HSE gives CdHg$_{2}$ZnTe$_{4}$ (#156) a calculated lowest direct bandgap of 0.652 eV and a hole effective mass (harmonic mean over directions) of 0.137 m_0.
HISS gives ordered Ba$_{0.5}$Sr$_{0.5}$Ni$_{2}$ (#71) a calculated band gap of 0.0 eV.
DD-r2SCANH gives PbGe$_{2}$Te$_{3}$ (#8) (+1% biaxial strain in the (001) plane) a calculated lowest direct bandgap of 1.230 eV.
G0W0+BSE gives gallium nitride an index of refraction at 589 nm (excitons included) of 2.401. As measured, it has a refractive index of 2.3 (wurtzite, at 1550 nm).
DFT-LDA predicts that In2LuAlSe5S (P1) (remark: doubtful: it includes the strain energy of another functional's geometry) has an enthalpy of formation of -0.9 eV per atom.
PET-OMAD-S (machine-learned potential) predicts that Cu$_{7}$Si (#225) (-1% uniaxial strain along [110]) has a softest optical mode frequency at q = 0 (negative if unstable) of 86.17 cm^-1.
GGA-PBEsol predicts that Ba$_{2}$Ag$_{2}$AsBi (#187) has a stiffness matrix element C33 of 52.75 GPa, a stiffness matrix element C44 of 25.15 GPa, a Poisson's ratio (Voigt–Reuss–Hill average) of 0.252, a polycrystalline P-wave velocity of 3.325 km/s, a transverse elastic wave velocity in the polycrystal of 1.914 km/s and a Debye temperature derived from elastic moduli of 205.0 K.
r²SCAN predicts that Ba$_{3}$SrNb$_{2}$O$_{9}$ (#164) (+2% uniaxial strain along [11-20]) (remark: without LO-TO splitting) has a highest-frequency Γ mode without LO–TO splitting of 826 cm^-1.
TM predicts that Mo$_{2}$RhNi (#47) has an average volume per atom of 14 Å3/atom.
GGA-PBEsol gives Cu$_{2}$HgSiS$_{4}$ (#7) (remark: without LO-TO splitting) a highest-frequency Γ mode without LO–TO splitting of 504 cm^-1.
PET-MAD-S 1.6 (machine-learned potential) predicts that HfZr$_{2}$C$_{2}$ (#166) has an enthalpy of formation of -0.9 eV per atom.
rev-vdW-DF2 predicts that ThSi2-type yttrium disilicide (#141) has a density of electronic states g(E) within roughly 0.2 eV on either side of the Fermi level of 0.381 states/eV per atom.
r2SCAN+rVV10 predicts that Y$_{3}$SnSb$_{4}$ (#221) has a density of electronic states g(E) within roughly 0.4 eV on either side of the Fermi level of 0.281 states/eV per atom.
HSE06+BSE predicts that tellurium dioxide (#43) has an energy of the first bright exciton of 4.567 eV and an index of refraction at 589 nm (excitons included) of 2.320. Experiment gives TeO2 (P41212) a refractive index of 2.26 (at 633 nm).
GGA-PBEsol gives TiIrRhIn (#119) (-1% biaxial strain in the (001) plane) a density of electronic states g(E) within roughly 0.2 eV on either side of the Fermi level of 0.314 states/eV per atom, a mean Fermi velocity ⟨v$_{F}$⟩ of 6.390 10⁵ m/s, an E(ε) − E(0) of 2.664 meV/atom and a mean in-plane stress σ$_{∥}$ (positive = tensile) of -2.630 GPa.
SevenNet-l3i5 (machine-learned potential) gives Ag$_{3}$Sn$_{4}$ (#166) a softest optical mode frequency at q = 0 (negative if unstable) of 38.58 cm^-1.